Simulation summary

## Ag2BrICl2 (space group P1)
HISS results
remark: doubtful: it includes the strain energy of another functional's geometry
excess enthalpy over a mechanical mixture of Pm Ag2BrCl3 and Pm Ag2BrI3: -43.04 meV/atom